DFT results

At the DFT-PBEsol level, Cd2Zn3S4Se (Imm2, No. 44) shows a hole mass (harmonic mean over directions) of 0.328 m_e, a shear modulus (Hill average) of 24.94 GPa, a Young's modulus (Hill average) of 66.74 GPa, a Poisson's ratio (Hill average) of 0.338 and a longitudinal speed of sound in a polycrystal of 4.622 km/s.